Computed values

Crystal & Symmetry & System & Theory & Remark & Result \\
\hline
amorphous ternary oxide containing gallium and zinc in a mole ratio of 5 to 1 & - & O atom (bonded to 2 Ga and 1 Zn; 3.58 Å from the defect) at interstitial H (charge -1; as H on metal; nearest metals Zn at 1.6 Å, Ga at 1.8 Å, Ga at 2.7 Å, Ga at 2.8 Å and Ga at 2.8 Å) & LAK on r²SCAN geometries & such values missed their lab check; a learned potential made the glass; usually not the lowest form at this charge & C_Q(¹⁷O) 5.32 MHz \\
non-crystalline Ta36Ti24N40 & - & structure obtained by quenching the liquid & PBEsol & one sample is partly crystalline; a learned potential made the glass & ρ 10.8 g/cm3 \\
ferroelectric LiTaO3 & R3c & interstitial Cu & r²SCAN & this charge state isn't settled & distance between Cu and its nearest neighbor O in the 0 charge state 1.95 Å \\
bare 4H-SiC(11-20) & - & Cl atom (bonded to Si of the surface) of reacted HCl (split into Cl (on Si) and H (on C)), coverage 0.93 per nm² & r²SCAN on r²SCAN+rVV10 geometries & other products may be lower & Bader atomic charge q(Cl) in the electronic ground state -0.78 e; Bader charge of Cl with the core hole (hole charge included) -0.01 e; adsorbate's uptake of Bader electrons in response to core ionisation (overstates the charge transfer) 0.23 \\